Simulation summary

According to DFT (PBE), a sheet of BeZnSi2C2S2 (remark: doubtful: the cell and its end members may not have kept one structure) has a mixing energy relative to isostructural BeSiCS and ZnSiCS sheets of -6.762 meV per atom.
At the PBE+D3(BJ) level, a sheet of BeZn3Si4C4S4 (remark: doubtful: it includes the strain energy of another functional's geometry) shows a mixing energy relative to isostructural BeSiCS and ZnSiCS sheets of -5.680 meV per atom.